Calculated properties

formula & space group & case & method & remark & result \\
\hline
hexagonal Zr & P6$_{3}$/mmc, hexagonal & dissolved Cr & optB86b-vdW on r²SCAN geometries & the same calculation in r2SCAN missed its lab check & activation energy for interstitial diffusion at equilibrium, referenced to the most stable site 0.92 eV \\
hexagonal Ti & P6$_{3}$/mmc, hexagonal & dissolved Fe & r2SCAN & this method missed its lab check & activation energy for interstitial diffusion at equilibrium, referenced to the most stable site 1.30 eV \\
TaN & P-6m2 & dissolved Re, rich limits set by the pure elements or spontaneous vacancies, ignoring other compounds & RPBE on r²SCAN geometries & not checked against measurements & equilibrium E$_{a}$ for interstitial diffusion from the ground-state site, Ta-rich 10.95 eV; equilibrium E$_{a}$ for interstitial diffusion from the ground-state site, N-rich 12.84 eV \\
cubic Mo$_{3}$Si & Pm$\bar{3}$n, cubic & dissolved Cd, chemical potentials bounded by the elemental phases or spontaneous vacancy formation, competing compounds not considered & optB86b-vdW on r²SCAN geometries & not checked against measurements; this route is in doubt & equilibrium E$_{a}$ for interstitial diffusion from the ground-state site, Mo-rich 8.57 eV; equilibrium E$_{a}$ for interstitial diffusion from the ground-state site, Si-rich 7.35 eV \\
TiSi & Pnma & dissolved Rh, rich limits set by the pure elements or spontaneous vacancies, ignoring other compounds & r2SCAN & not checked against measurements & equilibrium E$_{a}$ for interstitial diffusion from the ground-state site, Ti-rich 4.73 eV; equilibrium E$_{a}$ for interstitial diffusion from the ground-state site, Si-rich 4.26 eV \\
tetragonal MoSi$_{2}$ & I4/mmm, tetragonal & dissolved V, chemical potentials bounded by the elemental phases or spontaneous vacancy formation, competing compounds not considered & PBEsol on r²SCAN geometries & not checked against measurements; may not be converged with the cell's size; this route is in doubt & equilibrium E$_{a}$ for interstitial diffusion from the ground-state site, Mo-rich 6.52 eV; equilibrium E$_{a}$ for interstitial diffusion from the ground-state site, Si-rich 8.33 eV \\
hexagonal WC & P$\bar{6}$m2, hexagonal & dissolved Sn, chemical potentials bounded by the elemental phases or spontaneous vacancy formation, competing compounds not considered & optB86b-vdW on r²SCAN geometries & not checked against measurements & equilibrium E$_{a}$ for interstitial diffusion from the ground-state site, W-rich 10.33 eV; equilibrium E$_{a}$ for interstitial diffusion from the ground-state site, C-rich 10.82 eV \\
hexagonal Pd$_{2}$Si & P$\bar{6}$2m, hexagonal & dissolved Ta, chemical potentials bounded by the elemental phases or spontaneous vacancy formation, competing compounds not considered & RPBE on r²SCAN geometries & not checked against measurements & equilibrium E$_{a}$ for interstitial diffusion from the ground-state site, Pd-rich 3.75 eV; equilibrium E$_{a}$ for interstitial diffusion from the ground-state site, Si-rich 3.32 eV \\
tetragonal Ti$_{2}$N & P4$_{2}$/mnm, tetragonal & dissolved Sb, chemical potentials bounded by the elemental phases or spontaneous vacancy formation, competing compounds not considered & PBEsol on r²SCAN geometries & not checked against measurements & equilibrium E$_{a}$ for interstitial diffusion from the ground-state site, Ti-rich 2.12 eV; equilibrium E$_{a}$ for interstitial diffusion from the ground-state site, N-rich 4.33 eV \\